PBE run on gamma AlTi finished: density of states within about 0.4 eV of the Fermi level = 0.887 states/eV per atom